Calculated properties

Calculations on the (101) surface of ZrSe2 (space group I41/amd) with r2SCAN yield a γ_surf of 0.24 J m-2.